Calculated properties

amorphous In-Ga-Zn oxide (In:Ga:Zn = 5:1:3), O atom (bonded to 4 In; 3.62 Å from the defect) at an O vacancy holding one H (charge -1; as H on metal; the missing O was bonded to 3 In and 1 Zn; nearest metals In at 1.7 Å, Zn at 2.1 Å, In at 2.5 Å, In at 2.6 Å and In at 3.4 Å) | LAK on r2SCAN geometries (remark: such values missed their lab check; a learned potential made the glass; it may ionize in a larger cell; metals trap two of the electrons, and in HSE06 such forms are almost never as stable as charge +1) | C_Q(¹⁷O): 1.11 MHz
dissociation of adsorbed H2 into 2 adsorbed H atoms on Ru(0001) at a H precoverage of 7.9 nm⁻², 1.02 nm² cell | harmonic transition-state theory on r2SCAN+rVV10//rev-vdW-DF2 (remark: the same calculation in rev-vdW-DF2 missed its lab check on clean surfaces' barriers) | log10 of the rate constant of the forward reaction in s⁻¹ at 200 °C: 12.7 | log10 of the rate constant of the forward reaction in s⁻¹ at 300 °C: 12.9 | log10 of the rate constant of the forward reaction in s⁻¹ at 400 °C: 13.0 | log10 of the reverse rate constant in s⁻¹ at 300 °C, per site at unit coverages: 6.7 | log10 γ (reaction probability per gas-phase collision with the surface, no blocking by the layer, 300 °C): 0.0
the gas-phase reaction Mo(nPr)F5 → MoF5 + nPr | a collision-limit estimate on ωB97M-V//PBE0-D3(BJ) (remark: not checked against measurements) | upper bound on log10(k∞/s⁻¹) at 200 °C: 9.6 | upper bound on log10(k∞/s⁻¹) at 300 °C: 11.5 | upper bound on log10(k∞/s⁻¹) at 400 °C: 12.8
nitrogen incorporated in place of oxygen in an amorphous InGaZnO4 network quenched at 270 kelvin per picosecond, at an O site originally bonded to Zn at 2.00 Å, Zn at 2.00 Å, In at 2.09 Å, Ga at 2.26 Å | HSE06 (remark: a learned potential made the glass; not checked against measurements, and a related check on crystals missed; a single hole may be bound too weakly; one site in one model; includes a lasting rearrangement of the glass) | effective correlation energy U_eff: -0.06 eV
AlN (aluminum nitride), native nitrogen interstitial, charge +1, spin 1, about Cs symmetry, nucleus: Al with 4 N at 1.86 to 1.90 Å, 4.43 Å from the atom with the most spin, mean of 2 alike | PBEsol on HSE06 geometries (remark: the isotropic part lacks core polarization) | ²⁷Al Fermi contact coupling A_iso: 3.70 MHz | b(²⁷Al) = (A∥ − A_iso)/2: 0.61 MHz
Si(nPr)Cl3 adsorbed on amorphous Al2O3 with 7.2 OH per nm², coverage 0.90 per nm², reacted: split into SiC3H7Cl2 (on O) and Cl (unbound), 1 Si-Cl bond opened | r2SCAN+rVV10 (remark: not checked against measurements; one small patch, and a learned potential made the glass; the surface is metastable, as it has a lower form; other products may be lower) | adsorption energy of the reacted state relative to the gas-phase molecule (negative if exothermic): -1.47 eV
pristine Mo(110), Ti atom (in C6H18N3Ti; bonded to 3 N, and to 2 Mo of the surface) of the adsorbed product of the step Ti(NMe2)4 → Ti(NMe2)3* + NMe2*, coverage 0.89 per nm² | RPBE ΔSCF on r2SCAN+rVV10 geometries (remark: not checked against measurements; the product may have lower forms; less sure for a transition metal in a compound) | core-level Ti 2p3/2 binding-energy shift (relative to Ti bonded to 4 N in gaseous Ti(NMe2)4, after adding the adsorbate-free surface's work function): -1.56 eV
Y-substituted GaN in the layered hexagonal phase, kept flat, with Y at 16.7% cation-site occupancy, clamped to the wurtzite phase's (0001) plane at -1% biaxial strain, one quasi-random Ga40Y8N48 cell | r2SCAN (remark: not checked against measurements) | ΔE vs. wurtzite film: 478.5 meV per formula unit
bare RuAl (110) substrate, F atom (bonded to W, and to Al of the surface; F-W 2.05 Å, F-surface Al 1.89 Å; one of 2 alike) of intact adsorbed WF6, coverage 1.00 per nm² | RPBE ΔSCF on r2SCAN+rVV10 geometries (remark: its lab check passed, but had no case like this; partly dissociated, with a bond stretched by over 18%; at best metastable, as a reacted form is lower) | F 1s core-level binding energy (CLBE, Fermi-level reference, aligned to one measured peak): 684.99 eV
aqueous oxidation of the Si-Si bond of SiH2(OH)-SiH2BH3⁻ (a cluster model of boron-doped silicon) by peracetic acid, 3 further explicit waters, etchant at 1 mol/L, multistep oxidation | PBE0-D3(BJ)/SMD//B3LYP-D4 (remark: this method missed its lab check) | relative Gibbs energy of the pre-reactive complex (25 °C, separated reactants as zero): 17.3 kJ/mol | G(TS1) − G(separated reactants) for Si–O formation at 25 °C: 89.9 kJ/mol | Gibbs free energy change for forming the intermediate adduct from the separated reactants at 25 °C: 44.2 kJ/mol | Gibbs energy of the second transition state relative to the separated reactants (2 Si-O bonds form, Si-Si breaks and O-O breaks, 25 °C): 80.6 kJ/mol | free energy of the product complex with respect to the isolated reactants at 25 °C: -495.7 kJ/mol
H-terminated Si(100)-(2×1) (one H per dimer atom), Br atom (bonded to Si of the surface; one of 2 alike) of reacted Br2 (split into 2 × Br (on Si)), coverage 0.85 per nm² | r2SCAN+rVV10 (remark: other products may be lower) | Br(adsorbate)-Si(surface) bond distance: 2.24 angstrom | Δz above the uppermost heavy atom of the adsorbate-free surface: 1.8 angstrom
SiC (silicon carbide) (space group F-43m), C primary knock-on atom (PKA), bonded to 4 Si, 184-atom cell at 0 K, kicked along [0.75 0.4 1], 54° from pointing at a bonded neighbour, on a line that passes 1.0 Å from the C atom 2.9 Å ahead, one trajectory after a recoil of 27.1 eV | r2SCAN molecular dynamics | PKA kinetic energy at t = 270.61 fs: 0.51 eV
the gas-phase reaction TaO(OEt)3 → TaO(OEt)2 + OEt | PBE0-D3(BJ) | Ta-L bond length in the reactant (L = leaving ligand, bound through O): 1.888 angstrom | sum of Wiberg-Mayer bond orders to the leaving ligand: 0.94 | relaxed force constant of the bond that breaks: 409 N/m | Σq_Bader over the atoms of the leaving ligand, reactant state: -0.60 e | electronic bond dissociation energy without fragment relaxation: 496 kJ/mol
Th3P4-type La3Se4, r2SCAN structure | r2SCAN (remark: without dispersion, so weakly bound layers or chains may lie too far apart) | product of bulk resistivity and electron mean free path, ρ₀λ, for constant mean free path: 26.0 ×10⁻¹⁶ Ω m²
the gas-phase dissociative ionization e⁻ + ZrO(OH) → ZrO⁺ + OH + 2 e⁻ | r2SCAN-D4//ωB97X-D3(BJ) (remark: not checked against measurements) | thermochemical onset at 0 K: 11.94 eV
bare W(100) surface, one impact of a neutral 8 eV He atom, incident along the normal, on a line that passes 0.90 Å from W at the top and 1.31 Å from W 1.5 Å below the top, slab at 0 K, depths below the host's highest atom, negative above it | r2SCAN molecular dynamics (remark: one trajectory, not a mean) | increase in potential energy at t = 92.9 fs: 0.30 eV
the aqueous cleavage of the Si-O bond of Si(OSiH3)F2-OSiH3 (a cluster model of SiO2) by F⁻ with NH4⁺, 3 further explicit waters, etchant at 1 mol/L, its parts already together, associative path | ωB97M-V/SMD//B3LYP-D4 (remark: this method missed its lab check) | ΔG of adduct intermediate IM4 with respect to the separate reactants at 25 °C: 28.9 kJ/mol | free energy of the product complex with respect to the isolated reactants at 25 °C: -1.1 kJ/mol
surface step AlI3* + CoCl2* → AlClI3* + CoCl* on the Al/Co-terminated (110) face of CoAl | rev-vdW-DF2 (remark: this method missed its lab check; an adsorbate has partly split; close to its periodic image, so may depend on the cell's size; only an estimate, as no saddle converged) | transition-state energy relative to the separately adsorbed reactants: 0.57 eV
electron-induced loss of a singly charged chlorine cation from gas-phase SnCl2I2 leaving neutral SnClI2 and 2 free electrons | CCSD(T)//ωB97X-D3(BJ) (remark: not checked against measurements) | thermochemical onset at 0 K: 16.36 eV
B2Mo2Ru (space group Pnnm), r2SCAN structure, axes c < a < b | HSE06 | specific Sharvin conductance, (001) plane: 0.776 ×10¹⁵ S/m² | specific Sharvin conductance, (100) plane: 0.432 ×10¹⁵ S/m² | specific Sharvin conductance, (010) plane: 0.621 ×10¹⁵ S/m² | specific Sharvin conductance, (110) plane: 0.526 ×10¹⁵ S/m² | specific Sharvin conductance, (101) plane: 0.723 ×10¹⁵ S/m² | specific Sharvin conductance, (011) plane: 0.756 ×10¹⁵ S/m²
CF on Cu(111) | RPBE//rev-vdW-DF2 (remark: the same calculation in rev-vdW-DF2 missed its lab check) | ΔEf (vs. CH4(g), HF(g), H2(g)): 3.53 eV
B at the Mo(110)/TiN(111) coincidence interface with N-terminated TiN, one solute atom per 0.98 nm², matched at 14:13 surface cells, rotated by 0.8°, TiN strained by 0.2% and -2.7% | r2SCAN (remark: not checked against measurements; an idealized interface, with no sites tried inside the TiN; the fracture surfaces are metastable) | fracture-surface segregation energy of an interstitial solute relative to bulk Mo, solute on the Mo side (negative if bound): -2.79 eV
Al(EtCp)Cl2 adsorbed on Al/Ir-terminated IrAl(110) | rev-vdW-DF2 (remark: this method missed its lab check on binding energies) | ΔG_ads (harmonic approximation, 200 °C, 10 Pa): -1.66 eV | ΔG_ads (harmonic approximation, 300 °C, 10 Pa): -1.34 eV | ΔG_ads (harmonic approximation, 400 °C, 10 Pa): -1.03 eV
gaseous PtO(OH)2⁺, cation of: dihydroxooxoplatinum | ωB97M-V//ωB97X-D3(BJ) | spin multiplicity of the ground state: 2